Calculated properties

When the etch step (*O)2Si(OH)2 + H2O(g) + H2O(g) → (*O)Si(OH)3 + *OH + H2O(g) (H2O breaking the Si-O back bond, with a second H2O as the proton's relay; once the site has reacted with 1 H2O) on α-cristobalite SiO2(101) with a surface NH2 density of 4.9 nm⁻² (1.63 nm² slab model) is calculated with HSE06-D3(BJ)//r2SCAN+rVV10 with a CCSD(T) cluster correction (remark: r2SCAN+rVV10 missed its lab check on barriers; a better way to the gas may need less; a higher saddle may lie on the way; a lower path may exist; the surface is metastable, as it has a lower form), the overall energy barrier (largest increase from any state to a subsequent one, including desorption) is 1.22 eV.